{"compound": "CaCoC", "space_group": "P-1, #2", "method": "DFT-r2SCAN", "electronic density of states at the Fermi level N(EF) [per eV per atom]": 0.53}
{"compound": "NbZn₂", "space_group": "P6₃/mmc, #194", "method": "DFT-r2SCAN", "electronic density of states at the Fermi level N(EF) [per eV per atom]": 0.39}
{"compound": "KMnTe₂", "space_group": "I-4m2, #119", "method": "r2SCAN+rVV10", "electronic density of states at the Fermi level N(EF) [per eV per atom]": 0.37}
{"compound": "CaC2-type YbC₂", "method": "DFT-r2SCAN", "electronic density of states at the Fermi level N(EF) [per eV per atom]": 1.06}